{"formula": "6R-TaS2", "sg": "R3m", "case": "started as R3m (form 2)", "xc": "LDA", "DOS within ~0.2 eV of EF [states/eV per atom]": 0.533}
{"formula": "SrHgPBr", "sg": "#25", "case": "+2% axial strain along [010] at fixed cross-section", "xc": "PBE+D3(BJ)", "remark": "doubtful", "one-third of the trace of the high-frequency dielectric tensor": 7.676, "isotropically averaged refractive index n(λ → ∞)": 2.771}
{"formula": "AlB2N3", "sg": "#8", "case": "+2.4% (001) biaxial strain, out-of-plane dimension fixed", "xc": "rev-vdW-DF2", "average electron effective mass [mₑ]": 1.50}
{"formula": "Al3B5N8", "sg": "#8", "case": "under uniaxial strain of -1% in the [100] direction", "xc": "r²SCAN", "average electron effective mass [mₑ]": 0.40}